According to ωB97M-V/C-PCM//B3LYP-D4, the aqueous cleavage of the Si-O bond of SiH-O at a corner of the cage Si4O6, whose other corners bear H (a cluster model of hydrogen silsesquioxane) by H3PO4 (1 M etchant, 3 more waters treated explicitly, associative channel) (remark: this method missed its lab check) has a Gibbs energy of the intermediate relative to the separated reactants (adduct, 25 °C) of 26.4 kJ/mol.

According to ωB97M-V/SMD//B3LYP-D4, the aqueous cleavage of the Ga-P bond of Ga(OH)2(H2O)-PH2 (a cluster model of GaP) by water (6 further explicit waters, in pure water, hydrolysis) (remark: this method missed its lab check; includes the metal's uptake of water; the metal may hold too few waters) has a Gibbs energy of the intermediate relative to the separated reactants (with the bond whole and no new group other than water on the metal, 25 °C) of -2.8 kJ/mol.

According to r²SCAN-D4/SMD//B3LYP-D4, the aqueous cleavage of the Si-O bond of Si(OH)3-OAl(OH)3⁻ (a cluster model of a silicate of Al) by acid hydrolysis with H3O⁺ (1 M etchant, 3 more waters treated explicitly, associative channel) (remark: this method missed its lab check; includes the metal's uptake of water; the metal may hold too few waters; forms with a further bridge, which can be much lower, were left out) has a Gibbs energy of the intermediate relative to the separated reactants (adduct, 25 °C) of 40.9 kJ/mol, a Gibbs energy of the second transition state relative to the separated reactants (Si-O breaks and 2 H transfers, 25 °C) of 49.1 kJ/mol and a Gibbs energy of the product complex relative to the separated reactants (25 °C) of -6.8 kJ/mol.

According to r²SCAN-D4/SMD//B3LYP-D4, HF/HCl etching of the Si–O bond of Si(OH)2–O in the cyclic cluster Si(OH)2O(SiH2O) modelling strained SiO2, in aqueous solution (3 extra explicit H2O, [preassociated etchant] = 1 M, associative mechanism) (remark: this method missed its lab check; a structure keeps a stray imaginary mode) has a Gibbs energy of the intermediate relative to the separated reactants (adduct, 25 °C) of -24.5 kJ/mol.

At the PBE0-D3(BJ)/SMD//B3LYP-D4 level, the aqueous cleavage of the Si-Br bond of Si(SiH3)3-Br (a cluster model of silicon after a halogen's etch) by F⁻ (4 further explicit waters, etchant at 1 mol/L, associative path) (remark: this method missed its lab check) shows a Gibbs energy of the intermediate relative to the separated reactants (adduct, 25 °C) of -28.4 kJ/mol and a Gibbs energy of the product complex relative to the separated reactants (25 °C) of -33.7 kJ/mol.

At the r²SCAN-D4/SMD//B3LYP-D4 level, H3PO4-mediated Si–O bond scission in the SiO2 model cluster Si(OH)2F-OSiH3 in water (1 M etchant, 3 more waters treated explicitly, associative channel) (remark: this method missed its lab check) shows a Gibbs energy of the intermediate relative to the separated reactants (adduct, 25 °C) of 19.0 kJ/mol.

According to PBE0-D3(BJ)/SMD//B3LYP-D4, the aqueous cleavage of the W-O bond of WO2(OH)-OWO2OH (a cluster model of WO3) by HO2⁻ (keeping its O-O bond) (3 further explicit waters, etchant at 1 mol/L, a path on which the metal first binds the new group) (remark: this method missed its lab check; includes the metal's uptake of water; the metal may hold too few waters; forms with a further bridge, which can be much lower, were left out) has a Gibbs energy of the intermediate relative to the separated reactants (with the bond whole and a new group other than water on the metal, 25 °C) of -97.7 kJ/mol and a Gibbs energy of the second transition state relative to the separated reactants (W-O breaks, 25 °C) of -71.7 kJ/mol.

At the ωB97M-V/C-PCM//B3LYP-D4 level, aqueous Ge-H scission on germanium (GeH(GeH3)F-H cluster) with F⁻ as the etching species (1 M etchant, 3 more waters treated explicitly, associative channel) (remark: this method missed its lab check) shows a Gibbs energy of the intermediate relative to the separated reactants (adduct, 25 °C) of 9.4 kJ/mol and a Gibbs energy of the product complex relative to the separated reactants (25 °C) of -12.5 kJ/mol.

At the PBE0-D3(BJ)/SMD//B3LYP-D4 level, the aqueous oxidation of the In-As bond of In(OH)2(H2O)-AsH2 (a cluster model of InAs) by H2O2 (3 further explicit waters, etchant at 1 mol/L, multistep oxidation) (remark: this method missed its lab check; includes the metal's uptake of water; the metal may hold too few waters) shows a Gibbs energy of the intermediate relative to the separated reactants (with the bond whole and no new group other than water on the metal after the oxidant has split, 25 °C) of -262.0 kJ/mol and a Gibbs energy of the second transition state relative to the separated reactants (In-As breaks, 25 °C) of -248.3 kJ/mol.

According to LC-ωPBE-D3(BJ)/SMD//B3LYP-D4, Si-O bond breaking by H3PO4 in the water-solvated Si(OSiH3)2(CH3)-OSiH3 cluster model of a low-permittivity organosilicate (1 M etchant, 3 more waters treated explicitly, associative channel) (remark: this method missed its lab check) has a Gibbs energy of the intermediate relative to the separated reactants (adduct, 25 °C) of 75.9 kJ/mol.